DFT results

[PBEsol] ZnSe, under an applied pressure of 0.5 GPa: birefringence n∥ − n⊥ relative to the optic axis = 0.000